Computed values

crystal & space group & system & functional & remark & result \\
\hline
a Si dangling bond (backed by two Si and one O) with P in place of the Si near the interface of Al2O3 on Si(001) & - & 0.6 Å into the Si from interface 2, the lower (001) face of Si against Al2O3 & DFT (r2SCAN) & one site in one model; not checked against measurements & passivation reaction energy (negative if exothermic) exchanging atoms with black P and Si (Fermi level at mid-gap of Si) -0.86 eV \\
Si:Te (Fd-3m, 3.12 at.% substitutional, N_Te = 1.5×10²¹ cm⁻³) & - & neutral dopants in a periodic supercell, undoped r2SCAN lattice parameters, without SOC & LAK on r2SCAN geometries & the same calculation in HSE06 missed its lab check & optical effective mass m*$_{opt}$ from rigidly filling the undoped host's conduction band with as many electrons 0.391 m₀; rigid-band unscreened plasma energy of the pristine host at equal electron density 3.31 eV \\
amorphous multicomponent oxide with In, Ga and Zn cations in a mole ratio of 2:1:2 & - & O atom (bonded to 2 In and 2 Ga; to 1 In and 2 Ga without the defect; 3.27 Å from the defect) at interstitial H (charge -1; as a hydroxyl; nearest metals Zn at 2.3 Å, Ga at 2.5 Å, Ga at 2.5 Å, Zn at 2.6 Å and Zn at 2.8 Å) & HSE06 on r2SCAN geometries & such values missed their lab check; a learned potential made the glass; metals trap two of the electrons, and in HSE06 such forms are almost never as stable as charge +1 & ¹⁷O NMR quadrupolar coupling parameter C_Q 4.64 MHz \\
amorphous HfO2 with 6.7 OH per nm² & - & N atom (in C8H25HfN4; bonded to 2 C and Hf; one of 2 alike) of reacted Hf(NMe2)4 (turned into C8H25HfN4 (with H from the slab, on Hf and O)), coverage 0.84 per nm² & r2SCAN ΔSCF on r2SCAN+rVV10 geometries & its lab check passed, but had no case like this; one small patch, and a learned potential made the glass; other products may be lower & binding energy E$_{b}$ of the nitrogen 1s level with respect to the vacuum level of the surface without adsorbates (calibrated to one measured line) 402.34 eV \\
a free-standing (100) film of 5 cation layers cut from rock salt (Fm-3m) ZnO & - & bare & one-shot HSE06 on r2SCAN+rVV10 orbitals and geometries & not checked against measurements & E$_{surf}$ (mean of both faces) 0.66 J/m²; energy above the bulk wurtzite phase (P63mc) 406.2 meV per cation; energy of the crystal that it was cut from relative to the bulk wurtzite (P63mc) phase 256.7 meV per cation \\
gaseous Si3Cl8 & - & name: octachlorotrisilane & ωB97M-V without VV10//ωB97X-D3(BJ) & - & permanent dipole moment (PDM) 0.07 D; static electronic polarizability (α$_{xx}$ + α$_{yy}$ + α$_{zz}$)/3 27.2 Å^3 \\
initially bare Si(100), with buckled dimers (p(2×2)), then modified (added Cl: 13.5 per nm²) & - & recoil ejection of Cl from the surface, kick along the outward normal to the Cl atom, which has 1 Cl-Si bond to the surface and is outermost, 1.18 nm² cell at 0 K, one trajectory after a recoil of 5.748 eV & r2SCAN molecular dynamics & - & normal translational energy E$_{n}$ of Cl at time 9.63 fs 4.70 eV; normal translational energy E$_{n}$ of Cl at time 21.14 fs 3.20 eV; normal translational energy E$_{n}$ of Cl at time 35.3 fs 1.98 eV; normal translational energy E$_{n}$ of Cl at time 50.11 fs 1.19 eV; normal translational energy E$_{n}$ of Cl at time 72.48 fs 0.70 eV; normal translational energy E$_{n}$ of Cl at time 104.28 fs 0.43 eV \\
Si$_{2}$H$_{6}$* + I* → SiH$_{3}$SiH$_{2}$* + HI* on Si-terminated tetragonal MoSi$_{2}$(112) & - & - & harmonic transition-state theory on rev-vdW-DF2 & this method missed its lab check on barriers & log10(k$_{f}$/s⁻¹) at 200 °C, per site at unit coverages 1.5; log10(k$_{f}$/s⁻¹) at 300 °C, per site at unit coverages 3.3; log10(k$_{f}$/s⁻¹) at 400 °C, per site at unit coverages 4.6; log10 of the reverse reaction rate per site in s⁻¹ at unit coverages and 300 °C 8.5 \\
Hf$_{0.5}$Zr$_{0.5}$O$_{2}$:La,Ce (P21/c monoclinic), La on 6.25% and Ce on 3.12% of cation sites, compensating vacancies on 1.56% of O sites & - & zero external stress, random alloy modelled by one Zr$_{15}$Hf$_{14}$La$_{2}$CeO$_{63}$ SQS & r2SCAN+rVV10 & not checked against measurements & polycrystalline bulk modulus in the Hill approximation 160 GPa; G$_{H}$ 90 GPa \\
3C-SiC:P (F-43m, [P] = 3.0×10²¹ cm⁻³, 6.25% of C sites) & - & neutral dopants in a periodic supercell, undoped r2SCAN lattice parameters, without SOC & HSE06 on r2SCAN geometries & not checked against measurements & Fermi velocity relative to that of the undoped band, corrected for supercell zone folding 1.04; spectral weight of the band crossing E$_{F}$ after unfolding 89 %; P character of the band at the Fermi surface 5.4 %; projected weight of the undoped band on the atom to be replaced, at the Fermi surface 1.5 % \\
CCHCCHCC(ads) → CCHCC(ads) + CHC(ads) on Ru(10-15) & - & - & harmonic transition-state theory on r2SCAN+rVV10//rev-vdW-DF2 & the same calculation in rev-vdW-DF2 missed its lab check on barriers & log10 k$_{f}$(200 °C) in s⁻¹ 3.3; log10 k$_{f}$(300 °C) in s⁻¹ 5.1; log10 k$_{f}$(400 °C) in s⁻¹ 6.3; log10 of the reverse reaction rate per site in s⁻¹ at unit coverages and 300 °C -1.3 \\
amorphous solid Ta$_{36}$Si$_{54}$N$_{10}$ & - & liquid-quenched & DFT-PBEsol & a learned potential made the glass & characteristic distance from N to its nearest N neighbour 2.76 Å; typical separation between each N atom and its closest Ta atom 2.06 Å; typical separation between each N atom and its closest Si atom 2.41 Å; characteristic distance from Ta to its nearest Ta neighbour 2.93 Å; typical separation between each Ta atom and its closest Si atom 2.56 Å; characteristic distance from Si to its nearest Si neighbour 2.43 Å \\
the aqueous cleavage of the Si-N bond of Si(NH2)3-NHCH3 (a cluster model of SiCN) by water & - & 3 further explicit waters, in pure water, associative path & ωB97M-V/SMD//B3LYP-D4 & this method missed its lab check & reactant complex (RC) electronic energy relative to infinitely separated reactants -41.7 kJ mol⁻¹; electronic energy of the first saddle point (Si–O bond formation) measured from the separated reactants 11.7 kJ mol⁻¹; E$_{elec}$ rel. to isolated reactants (INT, adduct) -78.1 kJ mol⁻¹; electronic energy of TS2 (Si-N bond cleavage) relative to the separated reactants -59.6 kJ mol⁻¹; relative electronic energy of the product complex (separated reactants set to zero) -117.9 kJ mol⁻¹ \\
gaseous Al(iBu) & - & name: isobutylaluminium & binary-encounter-Bethe (BEB) theory on Hartree-Fock orbitals with an ωB97M-V threshold & not checked against measurements & electron collisional ionisation rate coefficient in a Maxwellian plasma with kT_e = 2 eV 1.2e-15 m³/s; electron collisional ionisation rate coefficient in a Maxwellian plasma with kT_e = 3 eV 6.2e-15 m³/s; electron collisional ionisation rate coefficient in a Maxwellian plasma with kT_e = 5 eV 2.9e-14 m³/s; electron collisional ionisation rate coefficient in a Maxwellian plasma with kT_e = 10 eV 1.2e-13 m³/s \\
bare Mo(110) versus bare amorphous Al2O3 & - & initial uptake of MoCl5 after the inhibitor (dimethylamino)trimethylsilane (100 Pa; a layer with a one-molecule gap in each cell wherever it stays, which leaves bare Al2O3 with none), at 10 Pa precursor & transition-state theory on r2SCAN+rVV10 (no better than guessing on published processes) & this method missed its lab check on sticking probabilities; first steps on ideal surfaces, not a film's selectivity; one patch of a glass that a learned potential made; this approach missed its lab check on selectivity; uptake on Mo(110) may be too high; uptake on bare Al2O3 may be too high & log10 of the uptake rate on Mo(110) over that on bare Al2O3 (250 °C) 0.0; log10 of the uptake rate on Mo(110) over that on bare Al2O3 (400 °C) 0.0; log10 of the uptake rate on Mo(110) over that on bare Al2O3 (550 °C) 0.0 \\
amorphous InGaZnO$_{4}$ with 6.9 OH groups/nm² & - & F atom (bonded to Mo, and to In of the surface; one of 2 alike) of intact adsorbed MoF6, adsorbed at an areal density of 0.86/nm² & PBEsol ΔSCF on r2SCAN+rVV10 geometries & its lab check passed, but had no case like this; one small patch, and a learned potential made the glass; the surface is metastable, as it has a lower form; at best metastable, as a reacted form is lower; a bond of the surface opens & binding energy E$_{b}$ of the fluorine 1s level with respect to the vacuum level of the surface without adsorbates (calibrated to one measured line) 689.30 eV \\
Si$_{3}$H$_{8}$ surface species on a TaSi$_{2}$(10-12) slab with silicon termination & - & - & rev-vdW-DF2 & this method missed its lab check on binding energies; some starts fell apart, so it may be short-lived & harmonic Gibbs free energy of adsorption at 10 Pa and 200 °C 0.22 eV; harmonic Gibbs free energy of adsorption at 10 Pa and 300 °C 0.51 eV; harmonic Gibbs free energy of adsorption at 10 Pa and 400 °C 0.80 eV \\
gas-phase reaction HfEtCl3 → HfCl3 + Et & - & - & r2SCAN-D4//PBE0-D3(BJ) & not checked against measurements & bond-breaking enthalpy at 298 K 282.6 kJ mol⁻¹ \\
orthorhombic Li$_{4}$Sr$_{3}$Sb$_{4}$ & Immm, #71 & relaxed using the r2SCAN functional, a the shortest axis and c the longest & LAK & without dispersion, so weakly bound layers or chains may lie too far apart; its Fermi surface is small, so slight doping could change this greatly & G/A (ballistic) across (111) 0.0340 ×10¹⁵ S/m² \\
tetragonal SnO & - & Sn-site In (InSn) & r2SCAN+rVV10 & - & Bader charge on In for defect charge state q = -1 0.82 e \\
acetylacetone (enol) adsorbed on TiN(111), with a full layer of NH in the places of the next N & - & molecular adsorption, coverage 1.08 nm⁻² & RPA@PBEsol//r2SCAN+rVV10 & not checked against measurements; an idealized termination & adsorption energy, defined as E(adsorbate/surface) − E(surface) − E(free adsorbate) -0.45 eV \\
cubic Al$_{3}$Sc & Pm-3m, #221 & nickel displaced off-center from the scandium lattice site & RPBE + defect scattering theory & not checked against measurements & specific residual resistivity (dilute limit) 19.1 μΩ cm per at.% \\
gaseous Si(NEt2)(OMe)3 & - & name: (diethylamino)trimethoxysilane & ωB97X-D3(BJ) & - & Si–N separation 1.699 Å; Si–O interatomic distance (central atom to ligand) 1.640 Å; narrowest N–Si–O angle 107 degrees; ∠(N–Si–O)_max 115 degrees; smallest O–Si–O bond angle 105 degrees; largest oxygen–silicon–oxygen bond angle 113 degrees \\
tetragonal HfSiO$_{4}$ & I4$_{1}$/amd, #141 & O-site C (CO) & DFT (r2SCAN) & - & nearest-neighbour C–O distance, charge state +6 1.23 Å; carbon displacement from the lattice site in the +6 charge state 1.97 Å; nearest-neighbour C–O distance, charge state +4 1.14 Å; carbon displacement from the lattice site in the +4 charge state 1.00 Å; nearest-neighbour C–Si distance, charge state -2 1.69 Å; carbon displacement from the lattice site in the -2 charge state 0.03 Å \\